DFT results

formula & system & theory & remark & migration energy for exchange with a neighbouring Ni vacancy [eV] \\
\hline
Au at an Ni site in a-Ni$_{55}$W$_{45}$ & mean over sites & r2SCAN meta-GGA & not checked against measurements; a learned potential made the glass; some hops end in hardly any well; only 1 site gave a value; sites were chosen for an easy hop of the host's atom & 1.78 \\